DFT results

SrSiAs2O8 (space group C2/m); DFT (PBEsol); theoretical band gap: 3.4 eV
FrLiPo (space group P4/nmm); hybrid DFT (HSE06); theoretical band gap: 1.8 eV
AuInBi (space group C2/m); hybrid DFT (HSE06); theoretical band gap: 0.0 eV
CaSb(11-20) surface (space group R3m), 9.7 Å thick layer; HISS; theoretical band gap: 0.5 eV
Mg3BN3(1 1 0) surface (space group P4/mmm), 6.5 Å thick layer; HSE12s; theoretical band gap: 1.6 eV
Ag4CuAl3 (space group P2/m), (110) surface, 9.8 Å film; HSEsol; theoretical band gap: 0.0 eV
La4YSe5 (space group I4/mmm); r2SCAN+rVV10; theoretical band gap: 0.0 eV
Zn3SeTe2 (space group Cc); DFT (PBEsol); theoretical band gap: 1.1 eV
ordered Hf0.5Ti0.5Te2 (space group Imma); DFT (PBEsol); theoretical band gap: 0.0 eV
MgGa2Al2(1 0 0) surface (space group I4/mmm), 8.2 Å thick layer; DFT (r2SCAN); theoretical band gap: 0.0 eV
Li2PtH6 (space group Fm-3m), (111) surface, 11.4 Å film; hybrid DFT (HSE06); theoretical band gap: 4.3 eV
ordered Sn0.25Ge0.75(1 0 0) surface (space group P2/m), H-terminated 13.6 Å slab; hybrid DFT (HSE06) (remark: doubtful: a label or description may not fit the structure that was computed); theoretical band gap: 0.5 eV
Sc3Ru2IrAl3 (space group P-62m); hybrid DFT (HSE06); theoretical band gap: 0.0 eV
Y3FeAl3Sn2 (space group P-62m), (10-10) surface, 12.4 Å film; HSEsol; theoretical band gap: 0.0 eV
PdNiSn4(0 1 0) surface (space group P2_1/c), 3.5 Å thick layer; hybrid DFT (HSE06); theoretical band gap: 0.0 eV
NiCu (space group Pnma), (100) surface, 3.5 Å film; HSEsol; theoretical band gap: 0.0 eV